Simulation summary

According to r²SCAN+rVV10, the reaction Si-H* + Hf(OMe)4 → Si-Hf(OMe)3* + MeOH (ligand exchange on a hydrogen-ended surface) on Si(100)-(2×1):H, one H per surface dimer atom (1.18 nm² cell) (remark: not checked against measurements) has an adsorption energy before reaction (negative if bound) of -0.49 eV, a reaction energy (from the separated reactants to the separated products) of 0.78 eV, a reaction energy (from the separated reactants to the adsorbed products, before desorption) of -0.08 eV and a desorption energy of the gaseous product of 0.85 eV.
According to r²SCAN+rVV10, the reaction O-SiH3* + N2H4 → O-SiH2(NHNH2)* + H2 (co-reactant's ligand exchange; following O-H* + SiH3(NiPr2) → O-SiH3* + HNiPr2; the grafted Si is bonded to one O of the surface) on alpha-cristobalite SiO₂ (101) surface, single silanol coverage 4.9 /nm² (1.63 nm² cell) (remark: not checked against measurements) has an adsorption energy before reaction (negative if bound) of -0.97 eV, a reaction energy (from the separated reactants to the separated products) of -0.92 eV, a reaction energy (from the separated reactants to the separated products, at the best site found) of -1.08 eV, a reaction energy (from the separated reactants to the adsorbed products, before desorption) of -0.98 eV and a desorption energy of the gaseous product of 0.06 eV.